First-principles data

At the RPBE//rev-vdW-DF2 level, Rh(cyclo[CCHCHCHCH])(C₂H₄)₂ on Rh(100) (remark: the same calculation in rev-vdW-DF2 missed its lab check; an adsorbate's ring lies on the surface, and has nearly left its metal) shows a ΔE_f (vs. Rh(s), CH₄(g), H₂(g)) of 10.34 eV.
At the PBE0-D4//rev-vdW-DF2 level, solid Li4Na4(OtBu)8 (crystal of discrete molecules, P21, 4 f.u. per primitive cell) (remark: the same calculation in rev-vdW-DF2 missed its lab check on differences between like compounds) shows a vibrationless sublimation energy Δ_subE at 0 K of 123.1 kJ mol⁻¹, a ΔH_subl at 298 K (est., static energy less 2RT) of 118.2 kJ mol⁻¹ and a D4 contribution to ΔE_sub (static) of 153.5 kJ mol⁻¹.
At the RPBE//r2SCAN+rVV10 level, the etch step *Ga + *NH2 + HF(g) → *Ga-F + NH3(g) (HF turning NH2 into NH3; once the site has reacted with 1 HF) on GaN(101̄0) with all top-layer Ga and N atoms singly terminated by NH₂ and H, respectively (0.99 nm² surface cell) (remark: not checked against measurements; a better way to the gas may need less) shows a desorption energy of the gas-phase product of -0.71 eV.
At the r2SCAN+rVV10 level, the reaction InCH3(g) → InCH3* (adsorption of a growth species) on clean Si(111)-2×2 with adatoms (1.54 nm² cell) (remark: not checked against measurements; includes a rearrangement of the surface) shows an energy of adsorption (negative when energetically favourable) of -2.03 eV.
At the RPBE//rev-vdW-DF2 level, CH3 adsorbed on Al-terminated θ-CuAl2(001) precovered with 3.8 (Cp) per nm² (surface cell area 1.83 nm²) (remark: the same calculation in rev-vdW-DF2 missed its lab check on clean surfaces; the surface itself rearranges; the search may have missed a lower arrangement of the layer) shows an adsorption energy E_ads (negative = bound) of -1.22 eV.
At the HSE06 level, gallium vacancy near the heterointerface of pseudomorphic In₀.₅Ga₀.₅As grown on InP(001) (5.2 Å inside the In₀.₅Ga₀.₅As layer from interface no. 1, 4-fold As coordination) (remark: one site in one model; the defect moves or rebonds away from this site; not converged with the cell's size; a broken-symmetry spin state; this method missed its lab check) shows an effective Hubbard correlation energy U of the defect at charge 0 of -0.39 eV.
According to r2SCAN + SOC + Boltzmann transport, ScPtGa in Pnma (remark: the same calculation in r2SCAN missed its lab check) has a ρ_a(673 K), phonon-limited of 55.2 micro-ohm cm, a ρ_ph along the b axis at 673 K of 68.6 micro-ohm cm, a phonon-limited electrical resistivity along c at 673 K of 120 micro-ohm cm and a directionally averaged electron-phonon resistivity at 673 K of 73.2 micro-ohm cm.
At the HSE06 level, an interfacial N-vacancy–H complex in the coherently strained Al₀.₂₅Ga₀.₇₅N/GaN(0001) heterostructure (1.0 Å into the Al0.25Ga0.75N from interface 1, the Ga face, (0001), of GaN against Al0.25Ga0.75N) (remark: one site in one model; shallow levels aren't counted; the passivant doesn't stay bonded at the defect) shows a stable charge state at the VBM of GaN of 2 e and a favored charge state under n-type-limit conditions, E_F = E_C of GaN of 0.00 e.
According to HSE06, a normal Si-O bond in the near-interface region of the HfSiO₄/Si(001) stack (0.1 Å into the Si from interface 1, the upper (001) face of Si against HfSiO4, total charge 0, reaction: Si-O + HF → Si-F + H-O) (remark: one path at one site in one model; an end point may not be fully relaxed; not checked against measurements) has a reaction energy ΔE_r (E_FS − E_IS) of 1.56 eV.
According to PBEsol on HSE06 geometries, a S_Ge-Al_Ge pair in Ge (at the measured lattice, charge 0, spin 1/2, about C3v symmetry, nucleus: Ge with 4 Ge at 2.45 Å, 3.92 Å from the atom with the most spin, mean of 6 alike) (remark: the cell is far too small for this state; sensitive to the k-mesh) has a spin-up minus spin-down electron count in the atom's Voronoi cell of 0.014 electrons.
According to PBEsol on HSE06 geometries, Zn on Ge's site in rutile GeO2 in P42/mnm (charge -1, spin 1/2, about D2h symmetry, nucleus: Ge with 6 O at 1.87 to 1.92 Å, 3.42 Å from the atom with the most spin, mean of 4 alike) (remark: not a gapped ground state in this method) has a nuclear quadrupole coupling constant C_Q of ⁷³Ge of 11.4 MHz and a spin-up minus spin-down electron count in the atom's Voronoi cell of 0.000 electrons.
According to r2SCAN+rVV10//rev-vdW-DF2, the reaction Al(CH3)2Cl* → Al(CH3)Cl* + CH3* on Al-terminated RuAl(100) precovered with 1.9 dmbd per nm² (1.61 nm² cell, dmbd: 2,3-dimethylbutadiene) (remark: the same calculation in rev-vdW-DF2 missed its lab check on clean surfaces' barriers) has a forward activation barrier from the adsorbed reactant of 0.87 eV and a transition-state energy referenced to the vapor-phase reactant of -0.94 eV.
According to r2SCAN+rVV10, the etch step (*C)2CH2 → the surface without it + CH2(g) (CH2 leaving; once the site has reacted with 1 H2) on diamond(111) with one H on each top C atom (0.88 nm² surface cell) (remark: not checked against measurements; the path was followed in a higher electronic state) has an E(adsorbed products) − E(reactants), before desorption of 3.52 eV.
According to r²SCAN, Ga on As's site next to interstitial Li in zinc-blende GaAs in F-43m (charge -1, atom: As with 4 Ga at 2.45 to 2.54 Å and 1 Li at 2.56 Å, 2.6 Å from the defect) has an As Bader charge q (ground state) of -0.80 e and a Bader charge difference Δq of As (defective minus pristine crystal) of -0.13 e.
At the ωB97X-D3(BJ) level, the transition state of the gas-phase ligand exchange Ir(Me-amd)(CO)2 + Si2H6 → IrH(CO)2 + CH3NC(CH3)N(CH3)SiH2SiH3 (singlet path, step 1 of 2; Me-amd: N,N'-dimethylacetamidinate) shows an imaginary-mode wavenumber (magnitude) of 170 cm⁻¹, an internuclear distance R(Ir–Si) of the additional bond between the two reactant fragments of 2.77 Å, an Ir-Si MBO (additional reactant–reactant bond) of 0.23 and a Hirshfeld group charge Q of the atoms originating from the first reactant of 0.05 e.
At the rev-vdW-DF2 level, N in place of one Ti atom 4.2 Å below the TiN(100) surface (N relaxes off the site) (remark: run without spin, though it may be magnetic) shows a distance between N and the closest Ti atom of 2.13 Å.
At the CCSD(T)//ωB97X-D3(BJ) level, ion-pair production in the gas phase (e + B(CF₃)₂ → CF₃⁺ + B(CF₃)⁻ + e) (remark: not checked against measurements) shows a thermodynamic energy threshold E_thr at 0 K of 11.19 eV.
At the r²SCAN level, an O atom (neighbours Ga at 1.81 Å (which has 4 O), Ga at 1.84 Å (5 O), Zn at 2.06 Å (4 O); 3.53 Å from the defect) at an O vacancy (charge 0; the missing O was bonded to 2 Ga and 1 Zn; nearest metals Ga at 1.4 Å, Ga at 1.6 Å, Zn at 2.4 Å, Ga at 3.1 Å and Ga at 3.3 Å) in a-GaZnO (Ga:Zn = 2:1) (remark: not checked against measurements; a learned potential made the glass; with the core hole its sign may differ) shows an initial-state ΔBE(O 1s) vs. the O mean in the defect-free film of -0.53 eV and a ΔE_B(O 1s, initial state) with respect to the same site in the defect-free cell of -0.55 eV.
According to rev-vdW-DF2, the splitting of surface-bound SiH₃CH₃ into adsorbed SiH₂CH₃ and one hydrogen adatom on the silicon-terminated (110) face of Mo₃Si precovered with 11.1 carbon atoms per square nanometer (surface cell area 1.35 nm²) (remark: this method missed its lab check on clean surfaces' barriers; the layer has a lower arrangement that the search missed; the surface itself rearranges; counts from the reactant's rearranged layer; may include a further rebuilding of the surface; it binds differently on the clean surface) has a ΔΔE_TS (covered − clean, each vs. gas phase) of 1.21 eV.
At the ωB97X-D3(BJ) level, gaseous Co(CO)(NO)(PMe3)⁻ (doublet, anion of: carbonyl(nitrosyl)(trimethylphosphine)cobalt) shows an E_ZPE of 3.518 eV.
According to r2SCAN ΔSCF on r2SCAN+rVV10 geometries, a C atom (bonded to H, 2 C and Zr; one of 5 alike) of intact adsorbed ZrCp(NMe2)3 on bare C54-TiSi2(001) (coverage 0.64 per nm²) (remark: not checked against measurements; the thin slab distorts; the surface is metastable, as it has a lower form; at best metastable, as a reacted form is lower; a charge-transfer final state, so the main line may lie higher) has a core-level C 1s binding-energy shift (relative to C bonded to H, 2 C and Zr in gaseous ZrCp(NMe2)3, after adding the adsorbate-free surface's work function) of -0.79 eV and a final-state (screening) part of the C 1s shift (relative to C bonded to H, 2 C and Zr in gaseous ZrCp(NMe2)3, after adding the adsorbate-free surface's work function) of -1.70 eV.
At the r2SCAN molecular dynamics level, the recoil ejection of Hf from the surface of amorphous HfO₂ surface with 6.7 nm⁻² OH, modified by OH→Cl replacement at 1.7 nm⁻² (kick along the outward normal to the Hf atom, which has 6 Hf-O and 1 Hf-Cl bonds to the surface and lies 3.57 Å below the highest atom, 1.19 nm² cell at 0 K, one trajectory after a recoil of 12.68 eV, the departing fragment being the kicked atoms with any ligands that hung on them, less any that have broken away) (remark: may be off, as the trajectory didn't conserve energy well; a learned potential made the glass) shows a peak force opposing the fragment's departure of 8.44 eV/Å and a height gained by the departing fragment at the maximum pull-back force of 0.72 Å.
At the r2SCAN with semicore states level, an In atom (bonded to 6 O at 2.11 to 2.29 Å) in a-InGaO (In:Ga = 2:1) (quenched structure 6, no defects) (remark: such values missed their lab check, which had only other elements; a learned potential made the glass) shows a ¹¹⁵In quadrupolar coupling constant C_Q of -224 MHz.
At the GGA-PBEsol level, the band of the rock of CH3 bonded to N (mixed with the antisymmetric N-C stretch of CH3 bonded to N; the 3rd highest in wavenumber of 3 such; 6 modes per cell) at the reacting site after the step Ge-O-H* + Hf(NMe2)4 → Ge-O-Hf(NMe2)3* + HNMe2 (earlier: GeCl4 binds at O-H and loses Cl as HCl, then H2O replaces the grafted group's Cl with OH, releasing HCl (three times)) on α-cristobalite SiO₂(101) surface with 4.9 single silanol groups per nm² (cell area 1.6 nm²) (remark: not checked against measurements; the product may have lower forms) shows an IR intensity per cell from the dynamic dipole normal to the surface of 15 km/mol.
At the r2SCAN+rVV10 level, the reaction Zr-O + NH3 → Zr-NH2 + H-O of one molecule with one Zr-O bond in amorphous ZrSiO4 (at one 2.24 Å bond picked as typical, with the attacked Zr bonded to 6 O, and the leaving O to 1 Si and 2 Zr at angles of 106° and 129° to the bond) (remark: this method missed its lab check on reaction energies; a learned potential made the glass; other bonds change too; the search is unsure in glasses with a metal; the attacked bond doesn't fully break) shows a reaction free energy ΔG (T = 25 °C, p = 1 bar for each gas) of 1.70 eV, a reaction free energy ΔG (T = 400 °C, p = 1 bar for each gas) of 2.36 eV and a reaction free energy ΔG (T = 900 °C, p = 1 bar for each gas) of 3.19 eV.
At the rev-vdW-DF2//r2SCAN+rVV10 level, the reaction O-H* + Al2Me6 → O-Al2Me5* + CH4 (first ligand exchange) on hydroxylated α-Al₂O₃ (0001) with a bridging OH density of 15.3 nm⁻² (1.37 nm² supercell) (remark: not checked against measurements; a bond of the adsorbed molecule has already changed; that state lies past the path's highest saddle) shows an E(pre-reaction complex) − E(surface) − E(gas-phase reactant) of -1.21 eV.
At the r2SCAN ΔSCF level, a Sc_Zr-Mg_Zr pair in monoclinic ZrO₂ in P2₁/c (charge -1, atom: Mg with 7 O at 2.04 to 2.32 Å, part of the defect) (remark: such values missed their lab check, which had only other elements; the frozen core may make Mg's shifts 10 to 20% too large) shows a Mg 2p core-level binding energy shift relative to substitutional Mg on the Zr site in charge state -2 of 0.33 eV, an initial-state term of ΔE_B(Mg 2p) (reference: Mg on the Zr site, defect charge -2) of 0.33 eV and a final-state component of the Mg 2p CLS (vs. Mg_Zr with q = -2) of 0.00 eV.
At the r²SCAN level, an In atom (bonded to 5 O; 2.70 Å from the defect) at interstitial H (charge +1; as a hydroxyl; nearest metals In at 2.6 Å, Ga at 2.7 Å, In at 2.7 Å, In at 2.8 Å and In at 2.8 Å) in amorphous 3:1:1 indium-gallium-zinc oxide (remark: not checked against measurements; a learned potential made the glass; without the cell's charged background, about 0.2 eV higher per unit of positive charge; with the core hole its sign may differ) shows an initial-state ΔBE(In 1s) vs. the In mean in the defect-free film of 0.35 eV and a ΔE_B(In 1s, initial state) with respect to the same site in the defect-free cell of 0.13 eV.
At the HSE06-D3(BJ)//r2SCAN+rVV10 level, the reaction O-H* + O-GaEt2* → (O)2GaEt* + C2H6 (later ligand exchange; following O-H* + GaEt3 → O-GaEt2* + C2H6; the grafted Ga is bonded to two O of the surface) on a-InGaZnO₄ surface, OH coverage 6.9 nm⁻² (1.16 nm² surface cell) (remark: not checked against measurements; includes a rearrangement after desorption; one patch of a glass that a learned potential made) shows a product desorption energy of -0.89 eV.
According to r²SCAN, an O atom (bonded to 1 In and 2 Ga; 2.94 Å from the defect) at an O vacancy holding one H (charge +1; as H on metal; the missing O was bonded to 1 In and 2 Ga; nearest metals Ga at 1.6 Å, Ga at 2.0 Å, In at 2.5 Å, Ga at 3.3 Å and Ga at 3.6 Å) in amorphous In-Ga oxide (In:Ga = 1:5) (remark: such values missed their lab check; a learned potential made the glass) has a nuclear quadrupole coupling constant C_Q of ¹⁷O of 5.37 MHz and a η_Q of 0.41.
According to r²SCAN, interstitial O near the interface of orthorhombic HfO2(100) on amorphous SiO2 (0.1 Å into the orthorhombic HfO2 from interface 1, bonded to 1 Hf + 1 O at charge +1, bonded to 1 Hf + 1 Si at charge -2) (remark: one site in one model; a metastable level in HSE06; the same calculation in HSE06 missed its lab check) has a thermodynamic transition level (0/-1) with respect to the valence band maximum of orthorhombic HfO₂ of 1.73 eV and a thermodynamic transition level (-1/-2) with respect to the valence band maximum of orthorhombic HfO₂ of 0.81 eV.
According to binary-encounter-Bethe (BEB) theory on G0W0 levels//ωB97X-D3(BJ), gaseous GeCl(OH)3 (name: chlorotrihydroxygermane) (remark: this method missed its lab check) has a peak total electron-impact ionisation cross-section of 11.8 Å².